Simulation summary

Ni₂HfSb (P6₃/mmc), neutral Sb vacancy, Sb-rich by r2SCAN (remark: ends as Ni on Sb's site, 4.1 Å from a vacancy of Ni) → energy of formation 2.0 eV
SrBiCuSe₃ (P2₁/m), neutral Bi vacancy, Bi-rich by r²SCAN+rVV10 (remark: ends as Sr on Bi's site, 4.6 Å from a vacancy of Sr) → energy of formation 0.2 eV
Zr₅ZnSn₃ (P6₃/mcm), neutral Sn vacancy, Sn-rich by r2SCAN (remark: ends as Zn on Sn's site beside a vacancy of Zn) → energy of formation 2.5 eV
Hf₂Al (I4/mcm), neutral Hf vacancy, Hf-rich by r2SCAN (remark: ends as Al on Hf's site beside a vacancy of Al) → energy of formation 2.5 eV
CrB-type ZrAl, neutral Zr vacancy, Zr-rich by r2SCAN (remark: ends as Al on Zr's site beside a vacancy of Al) → energy of formation 3.1 eV
Cu2InAlTe4 (I-42m), neutral In vacancy, In-rich by r²SCAN+rVV10 (remark: ends as Cu on In's site, 4.3 Å from a vacancy of Cu) → energy of formation 1.6 eV
In₇AlP₈ (F-43m), neutral Al vacancy, Al-rich by r²SCAN+rVV10 (remark: ends as P on Al's site beside a vacancy of P) → energy of formation 4.6 eV
Ta₂NiS₅ (tantalum nickel sulfide) (Cmcm), neutral Ta vacancy, Ta-rich by r²SCAN+rVV10 (remark: ends as Ni on Ta's site beside a vacancy of Ni) → energy of formation 4.9 eV
Fe2Al3Si (Fd-3m), neutral Si vacancy, Si-rich by r2SCAN → energy of formation 1.6 eV
Nb5Ru4Si4 (I4/m), neutral Nb vacancy, site 2a at 0 0 0, Nb-rich by r2SCAN (remark: ends as Ru on Nb's site, 4.6 Å from a vacancy of Ru) → energy of formation 2.8 eV
Ba2HoRuO6 (Fm-3m), neutral Ru vacancy, Ru-rich by r2SCAN (remark: ends as Ho on Ru's site beside a vacancy of Ho) → energy of formation 9.2 eV
Ca₂Hf₇O₁₆ (R-3), neutral Hf vacancy, site 18f at 0.0 0.37 0.89, Hf-rich by r2SCAN → energy of formation 14.7 eV